Simulation summary

TiW7 (space group P4/mmm) | the RPA on formation and cohesion (on r²SCAN's orbitals) (remark: from hcp Ti) | RPA formation energy -0.04 eV/atom